First-principles data

α-quartz silicon dioxide (P3221, #154), sulfur–vacancy defect pair (S_O–V_O), net spin 1 μB at charge +1 and 0 μB at charge 0, in a metastable form at charge 0 / DD-r2SCAN (remark: one charge is never the lowest (negative U)) / transition level above valence band (+1/0) 6.78 eV / transition level below conduction band (+1/0) 3.80 eV
N dopant at the O site of amorphous In-Zn-O with cation ratio In:Zn = 2:1, mean over 3 sites with 2 In + 2 Zn around the replaced O / DFT-HSE06 (remark: a learned potential made the glass; not checked against measurements, and a related check on crystals missed) / transition level above valence band (+1/-1) 1.44 eV
beta-silicon nitride (P63/m, #176), gold at an interstitial site, in its lowest form at each charge / DFT-r2SCAN (remark: not checked against measurements) / transition level above valence band (+1/0) 2.51 eV / pressure coefficient of the transition level's height above the valence band (+1/0) 4 meV/GPa / pressure coefficient of the transition level's depth below the conduction band (+1/0) 11 meV/GPa
InAl7N8 (Cm), As on In's site, an ordered alloy / r2SCAN with HSE06 band edges (remark: the host's gap may be too narrow) / transition level above valence band (+2/0) 3.25 eV / transition level below conduction band (+2/0) 1.28 eV
aluminum arsenide, boron substituting for arsenic / DD-RSH-CAM / transition level above valence band (0/-1) 0.47 eV / transition level below conduction band (0/-1) 1.77 eV / transition level above valence band (-1/-2) 0.92 eV / transition level below conduction band (-1/-2) 1.32 eV
magnesia, nitrogen–hydrogen defect pair (N_O–H_i), in its lowest form at each charge / DFT-HSE06 (remark: not checked against measurements) / transition level above valence band (+1/0) 0.78 eV / pressure coefficient of the transition level's height above the valence band (+1/0) -8 meV/GPa / pressure coefficient of the transition level's depth below the conduction band (+1/0) 72 meV/GPa
Te interstitial embedded within the layer of free-standing monolayer GaTe / r2SCAN+rVV10+SOC (remark: the same atoms are lower as another defect; such values missed their lab check) / transition level above valence band (+1/0) -0.25 eV / transition level below conduction band (+1/0) 1.96 eV / transition level relative to the vacuum level (+1/0) -5.65 eV / transition level above valence band (0/-2) 1.92 eV / transition level below conduction band (0/-2) -0.21 eV / transition level relative to the vacuum level (0/-2) -3.49 eV
Ag on W's site in free-standing monolayer 2H-WS2 / dielectric-dependent range-separated hybrid r2SCAN (remark: such values missed their lab check) / transition level above valence band (+1/0) 0.76 eV / transition level below conduction band (+1/0) 2.16 eV / transition level relative to the vacuum level (+1/0) -5.67 eV / transition level above valence band (0/-1) 1.83 eV / transition level below conduction band (0/-1) 1.10 eV / transition level relative to the vacuum level (0/-1) -4.60 eV
an adatom of S on free-standing monolayer 2H-MoSe2 / DFT-HSE06 (remark: the defect holds the carrier little better than the perfect sheet does; such values missed their lab check) / transition level above valence band (0/-1) 2.23 eV / transition level below conduction band (0/-1) -0.25 eV / transition level relative to the vacuum level (0/-1) -3.49 eV
In4AsP3 (P-43m, #215), fluorine at an interstitial site, an ordered alloy / DD-RSH-CAM (remark: a lower state may be missing; this method missed its lab check) / transition level above valence band (+1/-1) 0.22 eV / transition level below conduction band (+1/-1) 0.95 eV
carbon (Fd-3m, #227), platinum at an interstitial site / r2SCAN with HSE06 band edges (remark: a lower state may be missing; spin-orbit coupling matters here, and is left out; less sure for a partly filled d or f shell; the host's gap may be too narrow; not converged with the cell's size) / transition level above valence band (+1/0) 2.03 eV / transition level below conduction band (+1/0) 3.27 eV / transition level above valence band (0/-1) 3.31 eV / transition level below conduction band (0/-1) 1.99 eV
diamond cubic Si (Fd-3m), As on Si's site next to Se on Si's site, net spin 0 μB at charge +1 and 1 μB at charge 0 / DD-r2SCAN / transition level above valence band (+1/0) 0.93 eV / transition level below conduction band (+1/0) 0.22 eV